Q: What does r²SCAN+D4 give for GaSeCl (Pnnm, No. 58)?
A: The volume is 25.3 Å³ per atom.